Ag₂BMg₂Pt₄ in I4/mmm
functional: WC
density of states within about 0.2 eV of the Fermi level: 0.247 states/eV per atom

tetragonal silicon disulfide in I-42d, under biaxial strain of +1.6% in the (100) plane, other dimensions fixed
functional: MACE-MPA-0 (machine-learned potential)
energy relative to the unstrained cell: 2.691 meV/atom
mean in-plane stress, positive in tension: 1.124 GPa

Ba₂LaSe₆Ta in R-3
functional: HSE
lowest optical phonon at the zone centre (negative if imaginary): 17.49 cm⁻¹

C₃Si₅ in I-42m
functional: HSE
density: 2.966 g/cm³
mean distance to the nearest neighbour: 1.959 Å
lattice constant a: 4.639 Å
lattice constant c: 9.181 Å
mean distance from C to its 4 nearest neighbours: 1.941 Å

MoPd₃ in P6₃/mmc
functional: r²SCAN
volume: 15 Å³ per atom

Ga₂Ir₃Zr₂ in R-3m
functional: r2SCAN+rVV10+SOC
theoretical band gap: 0.0 eV

Al₂Ca₃GaO₁₄Si₂Ta in C2
functional: SevenNet-0 (machine-learned potential)
shear modulus (Hill average): 36.66 GPa
Young's modulus (Hill average): 97.82 GPa
highest zone-centre vibration of the computed cell: 963.6 cm⁻¹
energy of mixing from Ca3Ga3Si2TaO14 and Ca3Al3Si2TaO14 in the P321 structure: 0.100 meV/atom
Poisson's ratio (Hill average): 0.334
longitudinal speed of sound in a polycrystal: 6.007 km/s

C₂PTi₄Zn in P-6m2
functional: GGA-PBEsol
remark: without LO-TO splitting
highest zone-center phonon: 621 cm⁻¹